With r2SCAN with HSE06 band edges, we obtain for a substitutional nitrogen impurity at the sulfur site (NS) in kesterite copper zinc germanium sulfide in #82 (in the growth that favours it most) an energy of formation for net charge 0 with the electron chemical potential at the VBM of 2.96 eV and an energy of formation for net charge -1 with the electron chemical potential at the VBM of 3.05 eV.